Crystal  Symmetry  Case  Theory  Remark  Isotropic ⁹¹Zr HFCC [MHz]
monoclinic ZrO$_{2}$  P2$_{1}$/c, monoclinic  Nb$_{Zr}$–La$_{Zr}$, charge +1, spin 1/2, about C1 symmetry, nucleus: Zr with 7 O at 2.03 to 2.32 Å, 2.23 Å from the atom with the most spin  PBEsol on HSE06 geometries  a lower, rearranged state exists; the isotropic part is numerically unsure by about 3 MHz; the isotropic part lacks core polarization  -2.07